FeRh2Al3 [P4/mmm], (110)-oriented surface, t_film = 4.1 Å / DFT (r2SCAN) / net spin moment 0.40 μB per atom
Zr5CoSb3 [P63/mcm] / DFT (PBEsol) / electronic density of states near the Fermi level (within about 0.4 eV) 0.711 states/eV per atom
In2S2Se, neutral S vacancy in a sheet, 35-atom cell / DFT (r2SCAN) (remark: doubtful) / work function φ 5.17 eV
Ba2SrSeO6 [Fm-3m], (110) surface, 8.8 Å film / PET-OMat-S+D3(BJ) (machine-learned potential) / γ_surf 1.34 J/m2
WSn3S5Se3 [Cm], neutral Se monovacancy (V(Se)) (site 2 of 3), cell size N_atoms = 24 / DFT (PBEsol) / electronic density of states near the Fermi level (within about 0.4 eV) 0.114 states/eV per atom
MoAl₄ [No. 8], Al-site Bi (site 1 of 7), 8.33% Bi doping / r2SCAN+SOC / electronic density of states near the Fermi level (within about 0.4 eV) 0.294 states/eV per atom
La2Ir3RhGe4 [P-4m2], neutral Ir on the Ge site (Ir(Ge)) (site 3 of 3), 30-atom supercell, referenced to the pure elements / optB88-vdW (remark: doubtful: it includes the strain energy of another functional's geometry) / defect formation enthalpy ΔH_f 1.58 eV
ordered PtS0.4Se1.2Te0.4 [Cm], neutral Te monovacancy (V(Te)) (site 1 of 2), cell size N_atoms = 30 / HSE06+D3(BJ) / electronic density of states near the Fermi level (within about 0.4 eV) 0.220 states/eV per atom
Tl3CdSb [P21/m] / HISS / atomic volume 28.5 Å³ per atom
Mn2CoZn [F-43m] / DFT (PBEsol) (remark: doubtful) / formation energy 0.04 eV per atom
Ti6CSb2 [Fm-3m], (111) surface, 4.8 Å film / hybrid DFT (HSE06) (remark: doubtful) / EA 3.94 eV
Ca2BiTaO6 [R-3], Zr substituting for Bi, 1 in 4 / MS-B86bl (remark: doubtful) / total spin magnetic moment of the cell 0.417 μ_B / highest spin magnetic moment among all atomic sites 0.036 μ_B